Within r2SCAN, SrAu10Ge2 [Fmmm] is found to have an interband ε2 averaged over 800–2500 nm of 53.

Within r2SCAN, RuRh2Ga3 [#164] is found to have an interband ε2 averaged over 800–2500 nm of 17.

MnZn2 [#139] was studied in r2SCAN, where its interband ε2 averaged over 800–2500 nm equals 16.

Within r2SCAN, ErV2Ga4 [#139] is found to have an interband ε2 averaged over 800–2500 nm of 24.

Mg2WPt9 [#123] was studied in r2SCAN, where its interband ε2 averaged over 800–2500 nm equals 48.

Within r2SCAN, Pd4Cu3Ag [#123] is found to have an interband ε2 averaged over 800–2500 nm of 25.

Within r2SCAN, Sr2Zn3Al5 [#72] is found to have an interband ε2 averaged over 800–2500 nm of 19.

Within r2SCAN, BaMgIrZn2 [#123] is found to have an interband ε2 averaged over 800–2500 nm of 5.1.

Within r2SCAN, Ba2PdZn6Ga [R-3m] is found to have an interband ε2 averaged over 800–2500 nm of 41.

LaY2Ga6 [#191] was studied in r2SCAN, where its interband ε2 averaged over 800–2500 nm equals 12.

ScZr2Zn2 [Cmcm] was studied in r2SCAN, where its interband ε2 averaged over 800–2500 nm equals 37.

Within r2SCAN, Sc3ZnGa3Ge2 [#189] is found to have an interband ε2 averaged over 800–2500 nm of 37.

Y2N [#164] was studied in r2SCAN+rVV10, where its interband ε2 averaged over 800–2500 nm equals 16.

Within r2SCAN, Ca2Zn4Ga3Al [#115] is found to have an interband ε2 averaged over 800–2500 nm of 17.

Within r2SCAN, yttrium trialuminide (YAl3) [#194] is found to have an interband ε2 averaged over 800–2500 nm of 41.

Within r2SCAN, Pd2Pt3Zn [#70] is found to have an interband ε2 averaged over 800–2500 nm of 75.